DFT results

formula	symmetry	method	formation energy per atom [eV/atom]
ScInO3	I4/mcm	SevenNet-l3i5 (machine-learned potential)	-1.96
Mo₂SSe₂Te	P3m1, No. 156	DFT (LDA)	-0.68